Computed values

crystal; symmetry; case; method; remark; result
Sn5SiGe6; P3m1; +3% biaxial strain in the (11-20) plane, other dimensions held; DFT-PBEsol; doubtful; energy relative to the unstrained structure 17.80 meV atom⁻¹
Sn2HfS5Se; -; isolated sheet, -0.75% biaxial strain in its plane; DFT (r2SCAN); -; "energy relative to the unstrained structure 1.451 meV atom⁻¹; average in-plane stress σ2D (+ tensile, − compressive) -0.732 N/m"
MgNa2GeO4; C2/m; +3% biaxial strain in the (001) plane; DFT-PBEsol; -; "energy relative to the unstrained structure 12.82 meV atom⁻¹; avg. in-plane stress (+ = tension) 6.524 GPa"
Ga2SeS; -; sheet, +1% biaxial strain in its plane; PET-OMAD-S+D3(BJ) (machine-learned potential); -; "energy relative to the unstrained structure 1.753 meV atom⁻¹; average in-plane stress σ2D (+ tensile, − compressive) 0.953 N/m"
ordered Ge0.25Si0.75; Imm2; +1.5% biaxial strain in the (010) plane, other dimensions held; SevenNet-0 (machine-learned potential); -; "energy relative to the unstrained structure 5.258 meV atom⁻¹; avg. in-plane stress (+ = tension) 2.540 GPa"
anatase (titanium dioxide); -; -2% biaxial strain in the (001) plane; r²SCAN+D3(BJ); -; "energy relative to the unstrained structure 8.636 meV atom⁻¹; avg. in-plane stress (+ = tension) -5.990 GPa"
FeAl (iron monoaluminide); Pm-3m; +1.2% biaxial strain in the (001) plane; CHGNet 0.3.0 (machine-learned potential); -; "energy relative to the unstrained structure 1.570 meV atom⁻¹; avg. in-plane stress (+ = tension) 1.524 GPa"
ordered In0.5Al0.5As0.5Sb0.5; Pmm2; +2.4% biaxial strain in the (001) plane; DFT-PBE; -; "energy relative to the unstrained structure 7.142 meV atom⁻¹; avg. in-plane stress (+ = tension) 1.668 GPa"
ordered Na0.25Li0.75H; Pmmm; +1.5% biaxial strain in the (100) plane, other dimensions held; SevenNet-0+D3(BJ) (machine-learned potential); -; "energy relative to the unstrained structure 1.522 meV atom⁻¹; avg. in-plane stress (+ = tension) 1.803 GPa"
Al2Ga4SbPAs4; C2; +1% biaxial strain in the (001) plane; PET-MAD-S 1.6+D3(BJ) (machine-learned potential); -; "energy relative to the unstrained structure 1.483 meV atom⁻¹; avg. in-plane stress (+ = tension) 1.024 GPa"
BiNaF2Br2; P4mm; +2% biaxial strain in the (001) plane, other dimensions held; SevenNet-l3i5 (machine-learned potential); -; "energy relative to the unstrained structure 4.621 meV atom⁻¹; avg. in-plane stress (+ = tension) 1.732 GPa"
rutile-type ruthenium dioxide; -; +2% biaxial strain in the (001) plane; GFN1-xTB (tight binding); -; "energy relative to the unstrained structure 7.880 meV atom⁻¹; avg. in-plane stress (+ = tension) 5.373 GPa"
SnOS; P213; +3% uniaxial strain along [110], other dimensions held; B3LYP; doubtful: it includes the strain energy of another functional's geometry; energy relative to the unstrained structure 4.648 meV atom⁻¹
Ta3Nb2C5; R-3m; +2% uniaxial strain along [11-20]; PET-OMat-S (machine-learned potential); -; "energy relative to the unstrained structure 5.290 meV atom⁻¹; tension-positive uniaxial stress 7.445 GPa"
NaBiS2 (sodium bismuth sulfide); R-3m; +1% uniaxial strain along [11-20]; DFT-PBEsol; -; "energy relative to the unstrained structure 0.511 meV atom⁻¹; tension-positive uniaxial stress 0.728 GPa"
VTiSr2O6; P4/mmm; +0.75% shear strain between [100] and [001]; PET-OMat-S (machine-learned potential); -; "energy relative to the unstrained structure 0.217 meV atom⁻¹; σ_shear 0.760 GPa"
AlTc2; I4/mmm; -0.75% uniaxial strain along [001]; PET-OMAD-S (machine-learned potential); -; "energy relative to the unstrained structure 0.256 meV atom⁻¹; tension-positive uniaxial stress -0.825 GPa"
greenockite (cadmium sulfide); -; -1.5% biaxial strain in the (0001) plane; Stillinger-Weber (force field); -; "energy relative to the unstrained structure 4.953 meV atom⁻¹; avg. in-plane stress (+ = tension) -2.178 GPa"
GaFe2N3; Imm2; +2.4% biaxial strain in the (100) plane; SevenNet-0 (machine-learned potential); -; "energy relative to the unstrained structure 4.723 meV atom⁻¹; avg. in-plane stress (+ = tension) 3.083 GPa"
hexagonal-diamond Ge; P63/mmc; -2.4% biaxial strain in the (10-10) plane, other dimensions held; GFN1-xTB (tight binding); -; "energy relative to the unstrained structure 15.32 meV atom⁻¹; avg. in-plane stress (+ = tension) -4.410 GPa"
MoSeTe; -; isolated sheet, -1.2% uniaxial strain in its plane, at right angles to a shortest lattice vector; DFT-PBE; -; "energy relative to the unstrained structure 1.447 meV atom⁻¹; uniaxial stress (tension positive) -1.081 N/m"
ordered Ge0.5Si0.5O2; P21/c; +1.5% uniaxial strain along [001]; rigid-ion Morse (force field); -; "energy relative to the unstrained structure 2.153 meV atom⁻¹; tension-positive uniaxial stress 5.184 GPa"
ordered W0.5Mo0.5; Cmmm; -3% biaxial strain in the (100) plane; EAM (force field); -; "energy relative to the unstrained structure 47.81 meV atom⁻¹; avg. in-plane stress (+ = tension) -16.12 GPa"
Ga3P2As; Imm2; +1.2% uniaxial strain along [001]; PET-OMAD-S+D3(BJ) (machine-learned potential); -; "energy relative to the unstrained structure 0.697 meV atom⁻¹; tension-positive uniaxial stress 0.937 GPa"